With r2SCAN+rVV10, we obtain for a (201)-oriented Bi₃Se₂S₂ surface (No. 12) (remark: perhaps lowered by a distortion) a γ_surf of 0.3 J m-2.